Simulation summary

compound	symmetry	system	functional	remark	result
TmIrSn	P-62m, #189	-	r²SCAN	-	plasma energy 3.7 eV; root mean square Fermi speed 0.42 ×10⁶ m/s; coupling weighted logarithmic mean phonon energy 8.9 meV; coupling weighted root mean square phonon energy 12 meV; lambda times mean square phonon energy 85 meV²; phonon energy below which half of lambda lies 11 meV
Ca4CoO6	R-3c, #167	-	r2SCAN+U	-	rms displacement along one axis at 0 K (Ca) 0.046 Å; rms displacement along one axis at 0 K (Co) 0.034 Å; rms displacement along one axis at 0 K (O) 0.056 Å
Zr5Pb3O	P63/mcm, #193	-	r²SCAN	-	mean on site force constant (Zr) 139 N/m; mean on site force constant (Pb) 160 N/m; mean on site force constant (O) 58 N/m
BaO	P63/mmc, #194	300 K	r²SCAN	-	frequency below which heat is carried (50%) 71 cm-1; frequency below which heat is carried (90%) 311 cm-1
Ba3P14	P21/c, #14	holes	HSE06 with spin–orbit coupling	-	Seebeck coefficient at 300 K (doping 1e+18 per cm³) 610 μV/K; Seebeck coefficient at 300 K (doping 1e+19 per cm³) 413 μV/K; Seebeck coefficient at 300 K (doping 1e+20 per cm³) 227 μV/K; Seebeck coefficient at 300 K (doping 1e+21 per cm³) 77 μV/K
TiFeCoAl	F-43m	-	r²SCAN	-	highest phonon frequency 441 cm-1; highest longitudinal phonon frequency at gamma 388 cm-1; mean phonon frequency 278 cm-1; Debye temperature of the mean phonon frequency 533 K; widest phonon gap 20 cm-1; zero point energy 51.7 meV/atom
Ag2OF3	P-1	-	HSE06	-	electronic permittivity 4.32; refractive index 2.08; birefringence 0.599; reflectance below the gap 0.123; electronic polarisability 10.3 Å³ per formula unit
CaMg2Bi2	P-3m1, #164	300 K	r2SCAN+rVV10	-	frequency below which heat is carried (50%) 39 cm-1; frequency below which heat is carried (90%) 68 cm-1
NdAuGe	P63mc, #186	holes	r2SCAN with spin–orbit coupling	The undoped crystal's own electrons and holes change the coefficient by 10 μV/K or more up to 10²⁰ per cm³ at 300 K, up to 10²¹ at 600 K and up to 10²¹ at 900 K, and the second set's often at heavier doping and lower temperature too. Those values, of which some even have their sign reversed, hang on the overlap, and on giving electrons and holes the same relaxation time. r2SCAN can close a real gap	Seebeck coefficient at 600 K (doping 1e+18 per cm³) -13 μV/K; Seebeck coefficient at 600 K (doping 1e+19 per cm³) -13 μV/K; Seebeck coefficient at 600 K (doping 1e+20 per cm³) -11 μV/K; Seebeck coefficient at 600 K (doping 1e+21 per cm³) 8 μV/K
TaCo2B4	Immm, #71	-	r²SCAN	-	percent change of axes for 1 percent of volume (a) 0.33; percent change of axes for 1 percent of volume (b) 0.37; percent change of axes for 1 percent of volume (c) 0.29
α-TiNI	-	-	r2SCAN with spin–orbit coupling	The undoped crystal's own electrons and holes change the coefficient by 10 μV/K or more up to 10¹⁹ per cm³ at 300 K, up to 10²⁰ at 600 K and up to 10²⁰ at 900 K, and the second set's often at heavier doping and lower temperature too. Those values, of which some even have their sign reversed, hang on the gap, and on giving electrons and holes the same relaxation time. r2SCAN usually makes a gap too narrow. HSE06 gives these bands a gap of 0.47 eV	undoped Seebeck coefficient (c, 300 K) 208 μV/K; undoped Seebeck coefficient (c, 600 K) 222 μV/K; undoped Seebeck coefficient (c, 900 K) 231 μV/K
TlPO3	P21/c, #14	-	r²SCAN	-	nearest neighbours (P–O) 1.49 Å; nearest neighbours (Tl–O) 2.86 Å
Ba2VSi2O8	P4bm, #100	-	r2SCAN+U	without LO-TO splitting	top optical phonon 1032 cm-1
LaPd5	P6/mmm, #191	-	r²SCAN	-	electron phonon coupling lambda 0.70; three lowest branches share of lambda 45 %; superconducting temperature 2.3 K; superconducting temperature anisotropic 3.0 K; superconducting temperature by McMillan's formula 2.5 K; superconducting temperature by Allen and Dynes formula 2.6 K
Bi2O2S	P-3m1, #164	holes	r2SCAN with spin–orbit coupling	-	Seebeck coefficient at 600 K (doping 1e+18 per cm³) 738 μV/K; Seebeck coefficient at 600 K (doping 1e+19 per cm³) 540 μV/K; Seebeck coefficient at 600 K (doping 1e+20 per cm³) 344 μV/K; Seebeck coefficient at 600 K (doping 1e+21 per cm³) 160 μV/K
BaYCuS3	Cmcm, #63	300 K	r²SCAN	-	lattice thermal conductivity 2.5 W/(m K); isotopically pure lattice thermal conductivity 2.6 W/(m K); lattice thermal conductivity in 100 nm grains 1.9 W/(m K); lattice thermal diffusivity 1.5 mm²/s; isochoric heat capacity 1.67 MJ/(m³ K); heat capacity weighted anharmonic linewidth percent of frequency 2.2